Computed values

monoclinic ZrO<sub>2</sub>, hole transport | r2SCAN+SOC | thermopower at 300 K for a doping level of 1e+18 cm⁻³: 687 μV/K | thermopower at 300 K for a doping level of 1e+19 cm⁻³: 488 μV/K | thermopower at 300 K for a doping level of 1e+20 cm⁻³: 293 μV/K | thermopower at 300 K for a doping level of 1e+21 cm⁻³: 106 μV/K
SrY2O4 in Fd-3m, holes | r2SCAN+SOC | thermopower at 300 K for a doping level of 1e+18 cm⁻³: 729 μV/K | thermopower at 300 K for a doping level of 1e+19 cm⁻³: 531 μV/K | thermopower at 300 K for a doping level of 1e+20 cm⁻³: 335 μV/K | thermopower at 300 K for a doping level of 1e+21 cm⁻³: 151 μV/K
CuHfGe in I4/mmm, no. 139, negative charge carriers (e⁻) | r2SCAN+SOC (remark: The undoped crystal's own electrons and holes change the coefficient by 10 μV/K or more up to 10²¹ per cm³ at 300 K, up to 10²¹ at 600 K and up to 10²¹ at 900 K, and the second set's often at heavier doping and lower temperature too. Those values, of which some even have their sign reversed, hang on the overlap, and on giving electrons and holes the same relaxation time. HSE06 gives these bands no gap) | thermopower at 300 K for a doping level of 1e+18 cm⁻³: 0 μV/K | thermopower at 300 K for a doping level of 1e+19 cm⁻³: 0 μV/K | thermopower at 300 K for a doping level of 1e+20 cm⁻³: 0 μV/K | thermopower at 300 K for a doping level of 1e+21 cm⁻³: 0 μV/K
C<sub>6</sub>H<sub>3</sub>CsN<sub>2</sub>O<sub>6</sub> in P-1, no. 2, hole transport | HSE06+SOC (remark: The holes are so heavy that they may hop rather than move in bands, which the calculation assumes) | thermopower at 300 K for a doping level of 1e+18 cm⁻³: 682 μV/K | thermopower at 300 K for a doping level of 1e+19 cm⁻³: 483 μV/K | thermopower at 300 K for a doping level of 1e+20 cm⁻³: 286 μV/K | thermopower at 300 K for a doping level of 1e+21 cm⁻³: 95 μV/K
GaAgGeSe<sub>4</sub> in I-4, no. 82, hole transport | HSE06+SOC | thermopower at 300 K for a doping level of 1e+18 cm⁻³: 630 μV/K | thermopower at 300 K for a doping level of 1e+19 cm⁻³: 437 μV/K | thermopower at 300 K for a doping level of 1e+20 cm⁻³: 265 μV/K | thermopower at 300 K for a doping level of 1e+21 cm⁻³: 125 μV/K
delta-Y<sub>2</sub>S<sub>3</sub>, hole transport | r2SCAN+SOC | thermopower at 300 K for a doping level of 1e+18 cm⁻³: 494 μV/K | thermopower at 300 K for a doping level of 1e+19 cm⁻³: 298 μV/K | thermopower at 300 K for a doping level of 1e+20 cm⁻³: 123 μV/K | thermopower at 300 K for a doping level of 1e+21 cm⁻³: 42 μV/K
BiMgBa<sub>2</sub>Sb in Cmc2<sub>1</sub>, no. 36, negative charge carriers (e⁻) | r2SCAN+SOC (remark: The undoped crystal's own electrons and holes change the coefficient by 10 μV/K or more up to 10¹⁸ per cm³ at 900 K, and the second set's often at heavier doping and lower temperature too. Those values hang on the gap, and on giving electrons and holes the same relaxation time. r2SCAN usually makes a gap too narrow. HSE06 gives these bands a gap of 0.82 eV) | thermopower at 300 K for a doping level of 1e+18 cm⁻³: -396 μV/K | thermopower at 300 K for a doping level of 1e+19 cm⁻³: -206 μV/K | thermopower at 300 K for a doping level of 1e+20 cm⁻³: -71 μV/K | thermopower at 300 K for a doping level of 1e+21 cm⁻³: -29 μV/K
rock salt YAs, hole transport | r2SCAN+SOC (remark: The undoped crystal's own electrons and holes change the coefficient by 10 μV/K or more up to 10²⁰ per cm³ at 300 K, up to 10²⁰ at 600 K and up to 10²¹ at 900 K, and the second set's often at heavier doping and lower temperature too. Those values, of which some even have their sign reversed, hang on the overlap, and on giving electrons and holes the same relaxation time. r2SCAN can close a real gap. HSE06 gives these bands no gap) | thermopower at 300 K for a doping level of 1e+18 cm⁻³: -10 μV/K | thermopower at 300 K for a doping level of 1e+19 cm⁻³: -10 μV/K | thermopower at 300 K for a doping level of 1e+20 cm⁻³: -8 μV/K | thermopower at 300 K for a doping level of 1e+21 cm⁻³: 18 μV/K